Simulation summary

trigonal Ga₂NP(11-20) surface (P3m1), 5.3 Å slab
functional: r2SCAN
electron affinity: 4.24 eV

orthorhombic Sn₂GeSiO₈(100) surface (Cmm2), 9.6 Å slab
functional: RPBE
electron affinity: 6.30 eV

SnSeO₄, two-dimensional structure
functional: PBEsol
electron affinity: 4.56 eV

monoclinic GeSi₃(001) surface (C2/m), slab thickness 6.7 Å, H-passivated
functional: PBE
electron affinity: 3.50 eV

anatase TiO₂(110) surface (I4₁/amd), 4.0 Å slab
functional: PBE
electron affinity: 4.17 eV
experiment: TiO2 (anatase, I41/amd): electron affinity 3.9 eV

rhombohedral Pb₄SnTe₅(11-20) surface (R-3m), 9.1 Å slab
functional: HSE06
electron affinity: 3.71 eV

zinc-blende InP(110) surface, 12.5 Å slab
functional: PBE
electron affinity: 4.05 eV
experiment: electron affinity 4.38 eV (single crystal, (110) face, photoelectric threshold minus gap)

Sb2S3 (Pnma), sheet, 2 layers
functional: LDA
electron affinity: 4.48 eV

cubic double perovskite Ba₂YNbO₆(110) surface, 9.0 Å slab
functional: r2SCAN
electron affinity: 2.78 eV

rhombohedral InGaSSe (R3m), two-dimensional structure, layer count 2
functional: HSE03
electron affinity: 4.36 eV

Hf2N2O (C2/c), (001) surface, 9.6 Å film
functional: PBEsol
electron affinity: 1.93 eV

trigonal Sn₂SeS₃ (P-3m1), two-dimensional structure, layer count 2
functional: vdW-DF-cx
electron affinity: 5.28 eV

orthorhombic MoSSe (Pnma), two-dimensional structure, layer count 4
functional: r2SCAN+D3(BJ)-ATM
electron affinity: 4.17 eV

alpha-GeTe (R3m), (11-20) surface, 12.5 Å film
functional: PBEsol
electron affinity: 4.14 eV
experiment: GeTe (R3m): electron affinity 4.2 eV (2e+20 carriers per cm³, from Al-Al2O3-GeTe junction, tunnelling)

wurtzite-derived ZnSiN₂(100) surface, 5.2 Å slab
functional: PBE
electron affinity: 3.19 eV

Pb2SSe (R-3m), (11-20) surface, 4.3 Å film
functional: PBEsol
electron affinity: 3.23 eV